gaseous ClF, name: chlorine monofluoride / r²SCAN-D4//ωB97X-D3(BJ) (remark: not checked against measurements) / vertical ionisation energy (VIE): 12.49 eV / first adiabatic ionization energy: 12.39 eV / vertical electron affinity (VEA): 0.60 eV / EA (adiabatic): 2.67 eV / vertical detachment energy of the anion: 4.37 eV
dissociation of adsorbed AlHCl2 into adsorbed AlHCl and Cl on Cu(111) / rev-vdW-DF2 / transition-state Al–Cl bond length for the bond being broken: 3.35 Å / ν_imag of the transition state (magnitude, slab frozen): 44 cm^-1 / net QTAIM charge on the adsorbate in the transition state: 0.05 e / ZPE correction to Ea,fwd: -0.02 eV
Σ3 (111)[1-10] symmetric tilt grain boundary in fcc Rh, pulled along its normal at 0 K with the lateral lattice held, 12-site bicrystal 2.7 Å across at its narrowest with boundaries 13 Å apart / r²SCAN (remark: not checked against measurements; the perfect crystal has a lower magnetic state at its highest stress; too small to tell from the scatter between runs) / change in the ideal tensile strength from the perfect crystal's (that being pulled the same way in its smallest cell): -6.2 %
silicon-I, B_Si–Co_i pair, charge 0, spin 1, about C3v symmetry, nucleus: Si with 4 Si at 2.36 to 2.41 Å and 1 Co at 2.44 Å, 2.44 Å from the atom with the most spin, mean of 3 alike / DD-PBE0 on HSE06 geometries / spin density integrated over the atom's Voronoi cell: 0.043 electrons
dissociation of adsorbed CH2CHCCH2 into adsorbed CH2CHCCH and H on Mo(110) / harmonic transition-state theory on optB88-vdW//rev-vdW-DF2 (remark: the same calculation in rev-vdW-DF2 missed its lab check on barriers) / log10(kf/s⁻¹) at 200 °C: 10.6 / log10(kf/s⁻¹) at 300 °C: 11.1 / log10(kf/s⁻¹) at 400 °C: 11.5 / log10 of the backward rate constant in site⁻¹ s⁻¹ at 300 °C and unit coverages: 4.4
ZrCl4 bound to hydroxylated bixbyite-phase Y2O3(111), areal density of bridging OH 3.1/nm², coverage 0.52 per nm², reacted: split into ZrCl3 (on O and Y) and Cl (on Y), 1 Zr-Cl bond opened / r²SCAN+rVV10 (remark: not checked against measurements; other products may be lower) / energy change on reactive adsorption of the gas-phase molecule (negative if exothermic): -5.35 eV
clean (0001) surface of ruthenium, reaction [C5H14NSi]* + SiH(NMe2)3 → NMe2* + [C5H14NSi]SiH(NMe2)2* (SiH(NMe2)3 = tris(dimethylamino)silane) at a full inhibitor layer of (dimethylamino)trimethylsilane (bound by SiMe3(NMe2) → SiC5H14N* + ½ H2; 1.9 per nm²), 1.57 nm² cell, gas at 10 Pa / transition-state theory on rev-vdW-DF2//r²SCAN+rVV10 (remark: not checked against measurements; from a constrained structure, not a true saddle; the final products' energy is unknown; with estimated vibrations) / log10 of net reaction events per site per second at 150 °C, disregarding competing reactions: -50.5 / log10 of net reaction events per site per second at 250 °C, disregarding competing reactions: -41.6 / log10 of net reaction events per site per second at 350 °C, disregarding competing reactions: -35.6
free pair of neutral beryllium and nickel atoms, lowest electronic state found, head-on collision, by centre-of-mass energy / scalar-relativistic r²SCAN (remark: not checked against measurements) / closest-approach distance at 1 eV: 1.342 Å / closest-approach distance at 3 eV: 1.240 Å / closest-approach distance at 10 eV: 1.059 Å / closest-approach distance at 30 eV: 0.863 Å / closest-approach distance at 100 eV: 0.653 Å / closest-approach distance at 300 eV: 0.4658 Å
HexSH adsorbed on bare TiN(100), coverage 0.86 per nm², intact / vdW-DF2 (remark: the same calculation in r2SCAN+rVV10 missed its lab check) / binding energy to the surface (negative if bound): -0.99 eV
gas-phase dissociative electron attachment e⁻ + SiMe(OH)3 → Si(OH)3 + CH3⁻ / ωB97M-V//ωB97X-D3(BJ) (remark: not checked against measurements) / reaction threshold energy from thermochemistry at 0 K: 4.16 eV
a-In–Ga–Zn–O with cation ratio In:Ga:Zn = 2:1:3, In atom (with a share of the trapped electrons; neighbours O at 2.17, 2.20, 2.38 and 2.52 Å; nearest metal Zn at 2.80 Å; 1.74 Å from the defect) at an O vacancy (charge 0; the missing O was bonded to 1 In, 1 Ga and 2 Zn; nearest metals Zn at 1.7 Å, In at 1.7 Å, Ga at 2.0 Å, Zn at 2.4 Å and Zn at 3.5 Å) / LAK on r²SCAN geometries (remark: such values missed their lab check, which had only other elements; a learned potential made the glass; it may ionize in a larger cell; includes a lasting rearrangement of the glass) / C_Q (e²qQ/h) of ¹¹⁵In: -367 MHz / EFG asymmetry parameter η: 0.49
SF6 adsorbed on β-Si3N4(0001) with 6.0 F and 6.0 NH per nm², coverage 0.67 per nm², intact / RPBE-D3//r²SCAN+rVV10 (remark: not checked against measurements) / binding energy to the surface (negative if bound): -0.21 eV
amorphous InGaZnO4 of low density (4.75 g/cm³), O atom (bonded to 1 In and 3 Zn; 3.79 Å from the defect) at an O vacancy holding two H (charge 0; as two H on metals; the missing O was bonded to 2 In and 1 Zn; nearest metals In at 2.1 Å, In at 2.5 Å, Zn at 2.5 Å, Zn at 2.6 Å and Zn at 3.7 Å) / LAK on r²SCAN geometries (remark: such values missed their lab check; a learned potential made the glass) / ¹⁷O quadrupolar coupling constant C_Q: 0.48 MHz
2H-WS2 in P63/mmc, Cl on S's site next to N on S's site, 2H polytype, at the measured lattice, charge 0, atom: Cl with 3 W at 2.52 Å, 1 N at 2.77 Å and 6 S at 3.16 to 3.17 Å, part of the defect / PBEsol ΔSCF on r²SCAN geometries (remark: such values missed their lab check, which had only other elements) / Cl 2p BE shift referenced to the chlorine-on-sulfur defect with charge +1: -0.99 eV
low quartz (silica), Hg_Si, net spin 1 μB at charge +1 and 0 μB at charge 0 / HISS (remark: it has rearranged away from the named sites; the same atoms are lower as another defect; such barriers missed their lab check, and real ones can be far lower) / Marcus barrier height for hole trapping at the defect with charge 0: 0.00 eV
AlN (wurtzite), Mg content 16.7% and Si content 16.7% of cation sites, (0001) film at 0% biaxial strain, one quasi-random Al32Mg8Si8N48 cell / r²SCAN (remark: not checked against measurements) / lattice constant a: 3.120 Å / cell length c: 4.990 Å
sinoite (disilicon dinitride oxide), Ge_Si, charge -1, spin 1/2, about C1 symmetry, nucleus: N with 2 Si at 1.66 to 1.67 Å and 1 Ge at 1.95 Å, 1.95 Å from the atom with the most spin / HSE06 (remark: this charge is never the stable one) / net p-electron spin within the atom's projector augmented-wave sphere: 0.104 electrons
Ir(111) with one fcc-bound O atom per four top-layer Ir atoms (2×2 periodicity), B atom (in B2H4; bonded to 2 H and B, and to O and Ir of the surface) of reacted B2H6 (split into B2H4 (on Ir and O) and 2 × H (on Ir)), coverage 0.98 per nm² / r²SCAN ΔSCF on r²SCAN+rVV10 geometries (remark: not checked against measurements; other products may be lower) / chemical shift of the boron 1s binding energy relative to B with 4 H and one B as neighbours in B2H6 vapour after adding the work function of the surface without adsorbate: -1.23 eV / boron 1s binding energy shift excluding final-state relaxation (measured from B with 4 H and one B as bonded neighbours in B2H6 vapour, aligned to the vacuum level by adding the adsorbate-free work function): 2.11 eV / final-state relaxation component of the B 1s chemical shift referenced to B bonded to 4 H and B in the free B2H6 molecule after adding the work function of the surface without the adsorbate: -3.34 eV
the gas-phase reaction Ta((CH3)3CN)(N(CH3)2)3 → Ta((CH3)3CN)(N(CH3)2)2 + N(CH3)2 / rev-vdW-DF2//PBE0-D3(BJ) (remark: not checked against measurements) / reaction enthalpy at 298 K: 370.6 kJ mol⁻¹
first transition state in the aqueous cleavage of the Si-O bond of Si(OH)2F-OSi(OH)3 (a cluster model of SiO2) by acetic acid, 3 further explicit waters, etchant at 1 mol/L, associative path; at this point: Si-O forms / B3LYP-D4/C-PCM / Si–O(leaving group) distance: 1.620 Å / imaginary frequency magnitude: 130 cm^-1 / incipient Si–O bond length: 2.278 Å / forming bond–leaving group bond angle: 81 degrees
EtCpH adsorbed on Ni(111), EtCpH: 1-ethylcyclopentadiene / r²SCAN+rVV10//rev-vdW-DF2 (remark: the same calculation in rev-vdW-DF2 missed its lab check) / ΔE_ads (negative for stable adsorption): -1.96 eV / formation energy referenced to gas-phase CH4 and H2: 6.06 eV
gaseous Mo(CO)(N2), name: carbonyl(dinitrogen)molybdenum / CCSD(T)//ωB97X-D3(BJ) (remark: not checked against measurements; a ground state's spin is unsure) / first adiabatic ionization energy: 6.14 eV / EA (adiabatic): 1.08 eV / vertical detachment energy of the anion: 1.20 eV
7-layer stack of BN in Ab Bc Ca Ab Bc Ca Ab stacking, sites lettered from the bottom, anions in capitals / LDA (remark: not checked against measurements) / a (fixed at the monolayer value): 2.489 Å / ΔV (top vacuum − bottom vacuum): 890.6 mV / out-of-plane polarization P_2D (positive upward): 7.886 pC/m
cubic indium oxide, H_i–O_i pair, charge +1, atom: O with 1 H at 1.03 Å, 4 In at 2.23 to 2.41 Å and 1 O at 2.42 Å, 1.0 Å from the defect / r²SCAN ΔSCF (remark: such values missed their lab check) / binding-energy shift of the O 1s photoemission peak from its position in the defect-free material: 1.79 eV / O 1s initial-state CLS vs. defect-free bulk: 1.24 eV / final-state contribution to the O 1s core-level shift relative to the perfect crystal: 0.55 eV